Computed values

Q: What does DFT (LDA) give for magnesium on the cobalt site (Mg$_{\mathrm{Co}}$) in hexagonal Co$_{3}$Si (P6$_{3}$/mmc) (1 in every 18 substituted)?
A: The average DOS within approximately ±0.4 eV of the Fermi level is 1.361 states/eV per atom.